When a (100)-oriented MgZnF4 surface [Cmmm, No. 65] (6.7 Å thick film) is calculated with DFT-PBE, the CBM depth below vacuum is 4.79 eV.
When a (0001)-oriented hcp Li surface (12.7 Å thick film) is calculated with DFT-PBE, the mean density of states in a window of roughly ±0.2 eV centred on EF is 0.520 states/eV per atom.
Experimentally, Ag (Fm-3m) has a mean surface energy of 1.14 J/m² (crystal-vapour). We ran SCC-DFTB (tight binding) on a (11-20)-oriented Ag surface [R-3m, No. 166] (5.7 Å thick film) and found that its surface energy per unit area is 1.18 J/m2.
When ZrTiN [Pmn2_1, No. 31] is calculated with PET-OMat-S (machine-learned potential) (remark: without LO-TO splitting), the highest phonon wavenumber at q = 0 (without LO–TO splitting) is 537 cm⁻¹.
We ran PBE+D3 on a (11-20)-oriented RbLaO2 surface [R-3m, No. 166] (7.5 Å thick film) (remark: doubtful: it includes the strain energy of another functional's geometry) and found that its surface energy per unit area is 0.93 J/m2.
When a (010)-oriented orthorhombic WP2 surface (11.2 Å thick film) is calculated with PET-MAD-S 1.6 (machine-learned potential), the surface energy per unit area is 1.33 J/m2.
We ran RPBE on the (001) surface of Ni3Al4 [C2/m] (13.7 Å film) and found that its theoretical VBM–CBM gap is 0.00 eV.
We ran DFT-r2SCAN on a (11-20)-oriented ScZnInO4 surface [R3m, No. 160] (8.5 Å thick film) and found that its CBM depth below vacuum is 3.17 eV.
When Ta2TiVO8 [Cm] is calculated with DFT-r2SCAN, the net spin moment is 0.22 μ_B/atom.
We ran DFT-r2SCAN on Zr4NiPd3Sn4 [P-43m, No. 215] and found that its electron band mass is 0.53 m_0.
We ran DFT-PBEsol on a (101)-oriented defect stannite ZnGa2S4 surface (14.0 Å thick film) and found that its surface energy per unit area is 0.64 J/m2.
We ran PBE+D3 on a sheet of Sb2S3 [Pnma] (2 layers) and found that its CBM depth below vacuum is 3.99 eV.
When a (110)-oriented Na2CdPb surface [F-43m, No. 216] (10.6 Å thick film) is calculated with DFT-PBE, the surface energy per unit area is 0.32 J/m2.
We ran DFT-PBEsol on a (11-20)-oriented AlBAs2 surface [R3m, No. 160] (3.7 Å thick film) and found that its VBM depth below vacuum is 5.53 eV.
When a (111)-oriented Fe surface [Fm-3m, No. 225] (15.7 Å thick film) is calculated with DFT-PBEsol (remark: doubtful), the mean density of states in a window of roughly ±0.2 eV centred on EF is 1.823 states/eV per atom.
We ran DFT-PBEsol on a (10-10)-oriented CuZn surface [R-3m, No. 166] (3.8 Å thick film) and found that its surface energy per unit area is 1.36 J/m2.